Calculated properties

Q: What does r2SCAN give for the H_i-Nb_Hf complex in baddeleyite-type HfO2 (net spin 1 μB at charge +1 and 0 μB at charge 0, in a metastable form at charge +1) (remark: a lower electronic state was found; one vibration describes it poorly; such barriers missed their lab check, and real ones can be far lower)?
A: The classical capture barrier from the configuration-coordinate curves (electron capture at charge +1) is 0.14 eV and the Marcus capture barrier (electron capture at charge +1) is 0.01 eV.

Q: What does r2SCAN give for C_O in monoclinic O2Zr (space group P2_1/c, No. 14) (on the O site with 4 Zr neighbours at a mean 2.21 Å, net spin 0 μB at charge 0 and 1 μB at charge -1, in a metastable form at charge 0) (remark: one charge is never the lowest (negative U); a lower electronic state was found; one vibration describes it poorly; from an extrapolated curve; such barriers missed their lab check, and real ones can be far lower)?
A: The classical capture barrier from the configuration-coordinate curves (electron capture at charge 0) is 0.13 eV.

Q: What does r2SCAN give for Mn on Al's site in rhombohedral LaAlO3 (space group R-3c) (net spin 4 μB at charge 0 and 5 μB at charge -1) (remark: from an extrapolated curve; such barriers missed their lab check, and real ones can be far lower)?
A: The classical capture barrier from the configuration-coordinate curves (hole capture at charge -1) is 0.81 eV.

Task: estimate the HSE06 result for the v_In-F_O complex in bixbyite In2O3 (space group Ia-3, No. 206) (on the In site with 6 O neighbours at a mean 2.19 Å, net spin 2 μB at charge +2 and 1 μB at charge +1) (remark: the same atoms are lower as another defect; the carrier changes its orbital on the way; the host also self-traps holes; from an extrapolated curve; such barriers missed their lab check, and real ones can be far lower).
Answer: classical capture barrier from the configuration-coordinate curves (hole capture at charge +1) 0.04 eV

Task: estimate the DD-r²SCAN result for a vacancy of O in alpha-SnO (space group P4/nmm) (net spin 0 μB at charge +2 and 1 μB at charge +1) (remark: one charge is never the lowest (negative U); such barriers missed their lab check, and real ones can be far lower).
Answer: classical capture barrier from the configuration-coordinate curves (hole capture at charge +1) 0.02 eV

Task: estimate the DD-r²SCAN result for the O_i-Al_Si complex in diamond cubic Si (net spin 0 μB at charge +1 and 1 μB at charge 0) (remark: one charge is never the lowest (negative U); one vibration describes it poorly; from an extrapolated curve; such barriers missed their lab check, and real ones can be far lower).
Answer: classical capture barrier from the configuration-coordinate curves (electron capture at charge +1) 0.00 eV, Marcus capture barrier (electron capture at charge +1) 0.01 eV and Marcus capture barrier (hole capture at charge 0) 0.13 eV

Task: estimate the HSE06 result for H_i in cuprite (Cu2O) (net spin 0 μB at charge +1 and 1 μB at charge 0, in a metastable form at charge 0) (remark: one vibration describes it poorly; from an extrapolated curve; such barriers missed their lab check, and real ones can be far lower).
Answer: classical capture barrier from the configuration-coordinate curves (electron capture at charge +1) 0.00 eV, Marcus capture barrier (electron capture at charge +1) 0.01 eV and Marcus capture barrier (hole capture at charge 0) 0.12 eV

Q: What does DD-r²SCAN give for Ag_Ga in CuAu-type As2GaIn (net spin 1 μB at charge -1 and 0 μB at charge -2) (remark: such barriers missed their lab check, and real ones can be far lower)?
A: The classical capture barrier from the configuration-coordinate curves (electron capture at charge -1) is 0.00 eV, the Marcus capture barrier (electron capture at charge -1) is 0.00 eV and the Marcus capture barrier (hole capture at charge -2) is 0.58 eV.

Task: estimate the DD-r²SCAN result for the v_In-Si_Ga complex in monoclinic GaInO4Zn (space group P2/m, No. 10) (with its cations ordered, on the In site with 6 O neighbours at a mean 2.19 Å, net spin 2 μB at charge +2 and 1 μB at charge +1) (remark: the same atoms are lower as another defect; from an extrapolated curve; such barriers missed their lab check, and real ones can be far lower).
Answer: classical capture barrier from the configuration-coordinate curves (electron capture at charge +2) 0.48 eV

Task: estimate the DD-r²SCAN result for N_O in HfO4Zr (space group Pc, No. 7) (on the O site with 2 Hf + 1 Zr neighbours at a mean 2.11 Å, net spin 1 μB at charge 0 and 0 μB at charge -1, in a metastable form at charge -1) (remark: one charge is never the lowest (negative U); such barriers missed their lab check, and real ones can be far lower).
Answer: classical capture barrier from the configuration-coordinate curves (electron capture at charge 0) 1.25 eV and Marcus capture barrier (electron capture at charge 0) 1.08 eV

Q: What does DD-r²SCAN give for the v_O-Hf_Ga complex in beta-Ga2O3 (on the Ga site with 6 O neighbours at a mean 2.00 Å and the O site with 3 Ga neighbours at a mean 1.87 Å, net spin 1 μB at charge +2 and 0 μB at charge +1, in a metastable form at charge +2) (remark: one charge is never the lowest (negative U); the pair isn't bound at some charges; such barriers missed their lab check, and real ones can be far lower)?
A: The classical capture barrier from the configuration-coordinate curves (electron capture at charge +2) is 0.52 eV and the Marcus capture barrier (electron capture at charge +2) is 0.51 eV.

Q: What does HISS give for interstitial Ru in 4H-SiC (space group P63mc) (net spin 1 μB at charge +1 and 0 μB at charge 0, in a metastable form at charge +1) (remark: one charge is never the lowest (negative U); such barriers missed their lab check, and real ones can be far lower)?
A: The classical capture barrier from the configuration-coordinate curves (electron capture at charge +1) is 0.77 eV, the Marcus capture barrier (electron capture at charge +1) is 0.88 eV and the Marcus capture barrier (hole capture at charge 0) is 0.97 eV.

Task: estimate the HSE06 result for a vacancy of Si next to interstitial H in α-quartz SiO2 (space group P3221) (net spin 1 μB at charge 0 and 0 μB at charge -1, in a metastable form at charge 0 and -1) (remark: such barriers missed their lab check, and real ones can be far lower).
Answer: classical capture barrier from the configuration-coordinate curves (electron capture at charge 0) 2.18 eV, Marcus capture barrier (electron capture at charge 0) 1.84 eV and Marcus capture barrier (hole capture at charge -1) 0.30 eV

Task: estimate the DD-r²SCAN result for Li_C in cubic C (space group Fd-3m, No. 227) (net spin 1 μB at charge -2 and 0 μB at charge -3) (remark: an unsure charge correction; such barriers missed their lab check, and real ones can be far lower).
Answer: classical capture barrier from the configuration-coordinate curves (electron capture at charge -2) 0.73 eV and Marcus capture barrier (electron capture at charge -2) 1.11 eV

Q: What does r2SCAN give for the v_Zn-Ag_Zn complex in zincite (OZn) (net spin 0 μB at charge -1 and 1 μB at charge -2) (remark: such barriers missed their lab check, and real ones can be far lower)?
A: The classical capture barrier from the configuration-coordinate curves (electron capture at charge -1) is 0.01 eV, the Marcus capture barrier (electron capture at charge -1) is 0.01 eV and the Marcus capture barrier (hole capture at charge -2) is 0.06 eV.

Task: estimate the DD-r²SCAN result for the v_N-C_Si complex in β-N4Si3 (space group P6_3/m, No. 176) (on the N site with 3 Si neighbours at a mean 1.74 Å, net spin 1 μB at charge -2 and 0 μB at charge -3, in a metastable form at charge -3) (remark: the same atoms are lower as another defect; such barriers missed their lab check, and real ones can be far lower).
Answer: classical capture barrier from the configuration-coordinate curves (electron capture at charge -2) 0.01 eV and Marcus capture barrier (electron capture at charge -2) 0.02 eV

Q: What does HSE06 give for Cu_Ti in anatase (O2Ti) (net spin 2 μB at charge -1 and 1 μB at charge -2) (remark: the carrier changes its orbital on the way; from an extrapolated curve; such barriers missed their lab check, and real ones can be far lower)?
A: The classical capture barrier from the configuration-coordinate curves (electron capture at charge -1) is 0.23 eV.

Q: What does HSE06 give for N_O in θ-Al2O3 (space group C2/m, No. 12) (on the O site with 3 Al neighbours at a mean 1.79 Å, net spin 0 μB at charge +1 and 1 μB at charge 0) (remark: a lower electronic state was found; from an extrapolated curve; such barriers missed their lab check, and real ones can be far lower)?
A: The classical capture barrier from the configuration-coordinate curves (electron capture at charge +1) is 0.04 eV.

Q: What does HISS give for Os on Sn's site in rutile SnO2 (space group P42/mnm) (net spin 1 μB at charge +3 and 0 μB at charge +2) (remark: such barriers missed their lab check, and real ones can be far lower)?
A: The classical capture barrier from the configuration-coordinate curves (electron capture at charge +3) is 2.21 eV, the Marcus capture barrier (electron capture at charge +3) is 2.35 eV, the classical capture barrier from the configuration-coordinate curves (hole capture at charge +2) is 0.06 eV and the Marcus capture barrier (hole capture at charge +2) is 0.06 eV.

Q: What does DD-r²SCAN give for the H_i-Ca_Al complex in wurtzite AlN (net spin 1 μB at charge +1 and 0 μB at charge 0) (remark: from an extrapolated curve; such barriers missed their lab check, and real ones can be far lower)?
A: The classical capture barrier from the configuration-coordinate curves (hole capture at charge 0) is 0.01 eV.

Task: estimate the r2SCAN result for the Mg_Ga-Li_Ga complex in wurtzite GaN (net spin 1 μB at charge -2 and 0 μB at charge -3) (remark: the pair isn't bound at some charges; such barriers missed their lab check, and real ones can be far lower).
Answer: classical capture barrier from the configuration-coordinate curves (electron capture at charge -2) 0.02 eV, Marcus capture barrier (electron capture at charge -2) 0.06 eV and Marcus capture barrier (hole capture at charge -3) 0.36 eV

Task: estimate the DD-r²SCAN result for N_O in periclase (MgO) (net spin 1 μB at charge +4 and 0 μB at charge +3) (remark: it has rearranged away from the named sites; an unsure charge correction; such barriers missed their lab check, and real ones can be far lower).
Answer: classical capture barrier from the configuration-coordinate curves (hole capture at charge +3) 0.03 eV and Marcus capture barrier (hole capture at charge +3) 0.03 eV

Q: What does r2SCAN give for Ag_Ga in zinc-blende GaP (space group F-43m, No. 216) (net spin 1 μB at charge -1 and 0 μB at charge -2) (remark: such barriers missed their lab check, and real ones can be far lower)?
A: The classical capture barrier from the configuration-coordinate curves (electron capture at charge -1) is 2.36 eV and the Marcus capture barrier (hole capture at charge -2) is 0.78 eV.

Q: What does HSE06 give for Bi_Si in orthorhombic N2OSi2 (space group Cmc2_1, No. 36) (net spin 0 μB at charge -1 and 1 μB at charge -2) (remark: it has rearranged away from the named sites; one charge is never the lowest (negative U); such barriers missed their lab check, and real ones can be far lower)?
A: The classical capture barrier from the configuration-coordinate curves (electron capture at charge -1) is 0.11 eV and the Marcus capture barrier (electron capture at charge -1) is 0.11 eV.